DFT results

## orthorhombic ordered Hf₀.₂₅Ti₀.₇₅O₂ [Immm, no. 71], (001)-plane biaxial strain: +3.6%, cell clamped out of plane
PET-MAD-S 1.6 (machine-learned potential) results
energy relative to the unstrained structure: 51.67 meV per atom
average of the two in-plane principal stresses (tension taken as positive): 19.60 GPa

## tetragonal ordered W₀.₅Mo₀.₅O₃ [P4/nmm, no. 129], ε_biax = +0.5% in the (001) plane
PBE results
energy relative to the unstrained structure: 0.793 meV per atom
average of the two in-plane principal stresses (tension taken as positive): 1.903 GPa

## trigonal HfTi₂Mo₃N₆ [P3m1, no. 156], ε_biax = -0.8% in the (0001) plane
PET-OMAD-S (machine-learned potential) results
energy relative to the unstrained structure: 1.987 meV per atom
average of the two in-plane principal stresses (tension taken as positive): -4.070 GPa

## cubic KTaO₃ [Pm3̄m, no. 221], ε_biax = +0.8% in the (111) plane
r2SCAN results
energy relative to the unstrained structure: 1.756 meV per atom
average of the two in-plane principal stresses (tension taken as positive): 3.017 GPa

## cubic ordered Mg₀.₇₅Cd₀.₂₅O [Pm3̄m, no. 221], ε_biax = +1% in the (001) plane
PET-OMat-S (machine-learned potential) results
energy relative to the unstrained structure: 1.580 meV per atom
average of the two in-plane principal stresses (tension taken as positive): 2.253 GPa

## tetragonal Zr₂Ir [I4/mcm, no. 140], (001)-plane biaxial strain: +1%, cell clamped out of plane
PET-MAD-S 1.6 (machine-learned potential) results
energy relative to the unstrained structure: 4.247 meV per atom
average of the two in-plane principal stresses (tension taken as positive): 3.280 GPa

## monoclinic ZrTi₅N₄O₆ [Cm, no. 8], ε_biax = -0.5% in the (001) plane
MACE-MPA-0+D3(BJ) (machine-learned potential) results
energy relative to the unstrained structure: 0.655 meV per atom
average of the two in-plane principal stresses (tension taken as positive): -1.755 GPa

## chalcopyrite CuInSe₂ [I4̄2d, no. 122], [100], [001] shear strain component = +0.75%
PBEsol results
energy relative to the unstrained structure: 0.135 meV per atom

## hexagonal MoSn₂ [P6₂22, no. 180], ε_biax = -0.8% in the (0001) plane
PBE results
energy relative to the unstrained structure: 1.868 meV per atom
average of the two in-plane principal stresses (tension taken as positive): -1.904 GPa

## monoclinic ordered Si₀.₅Sn₀.₅ [Cm, no. 8], ε_biax = +1% in the (001) plane
PBEsol results
energy relative to the unstrained structure: 1.787 meV per atom
average of the two in-plane principal stresses (tension taken as positive): 1.081 GPa

## BiNbO4 [Pnna], +1.5% shear strain between [100] and [010]
PET-OMat-S (machine-learned potential) results
energy relative to the unstrained structure: 0.259 meV per atom
τ: 0.387 GPa

## cubic Eu₂PtAu [Fm3̄m, no. 225], ε_biax = +2.4% in the (001) plane
SevenNet-l3i5 (machine-learned potential) results
energy relative to the unstrained structure: 6.850 meV per atom
average of the two in-plane principal stresses (tension taken as positive): 1.815 GPa

## trigonal ordered AlAs₀.₅Sb₀.₅ [P3m1, no. 156], (0001)-plane biaxial strain: -3%, cell clamped out of plane
PET-OMat-S (machine-learned potential) results
energy relative to the unstrained structure: 22.28 meV per atom
average of the two in-plane principal stresses (tension taken as positive): -4.694 GPa

## rhombohedral ordered Sc₀.₈In₀.₂N [R3̄m, no. 166], ε_biax = +3% in the (0001) plane
PBEsol results
remark: doubtful: two programs disagree under PBEsol
energy relative to the unstrained structure: 28.15 meV per atom

## monoclinic TiSiO₄ [C2, no. 5], (001)-plane biaxial strain: +2%, cell clamped out of plane
CHGNet 0.3.0 (machine-learned potential) results
energy relative to the unstrained structure: 11.04 meV per atom
average of the two in-plane principal stresses (tension taken as positive): 4.223 GPa

## rhombohedral PtNi₄ [R3̄m, no. 166], ε_biax = -2% in the (0001) plane
PBE results
remark: doubtful
energy relative to the unstrained structure: 13.85 meV per atom

## rhombohedral PtCoOSe [R3m, no. 160], ε_biax = -3.6% in the (101̄0) plane
PBE results
remark: doubtful
energy relative to the unstrained structure: 36.35 meV per atom

## monoclinic K₂Sn₂Se₅ [C2/c, no. 15], ε_biax = +1% in the (010) plane
PET-OMat-S (machine-learned potential) results
energy relative to the unstrained structure: 0.726 meV per atom
average of the two in-plane principal stresses (tension taken as positive): 0.360 GPa

## orthorhombic NiFe [Pmmn, no. 59], ε_biax = +1% in the (001) plane
PET-OMat-S (machine-learned potential) results
energy relative to the unstrained structure: 2.121 meV per atom
average of the two in-plane principal stresses (tension taken as positive): 2.996 GPa

## rhombohedral Bi₃Sb [R3m, no. 160], ε_biax = +1% in the (0001) plane
PBEsol+D3(BJ) results
energy relative to the unstrained structure: 2.035 meV per atom
average of the two in-plane principal stresses (tension taken as positive): 0.846 GPa

## B3 AlP, (001)-plane biaxial strain: +1.6%, cell clamped out of plane
PET-OMat-S (machine-learned potential) results
energy relative to the unstrained structure: 6.002 meV per atom
average of the two in-plane principal stresses (tension taken as positive): 2.794 GPa

## cubic Cs₂SeBr₆ [Fm3̄m, no. 225], (001)-plane biaxial strain: +1%, cell clamped out of plane
PBE results
energy relative to the unstrained structure: 0.806 meV per atom
average of the two in-plane principal stresses (tension taken as positive): 0.292 GPa

## ScMg2Se3F [P-6m2], +3% biaxial strain in the (0001) plane
rSCAN results
energy relative to the unstrained structure: 18.15 meV per atom
average of the two in-plane principal stresses (tension taken as positive): 5.082 GPa

## orthorhombic ordered Ge₀.₅Si₀.₅O₂ [Cmmm, no. 65], (001)-plane biaxial strain: +2%, cell clamped out of plane
rigid-ion Morse (force field) results
energy relative to the unstrained structure: 12.65 meV per atom
average of the two in-plane principal stresses (tension taken as positive): 10.64 GPa